Calculated properties

At the DFT (r2SCAN) level, Be on Ag's site in fcc Ag (remark: the same calculation in PBEsol missed its lab check) shows a relaxation volume of -7.1 Å³, a slope of the formation energy with tensile biaxial strain in the (111) plane of 50 meV/% and a slope of the formation energy with tensile strain under uniaxial stress along [100] of 7 meV/%.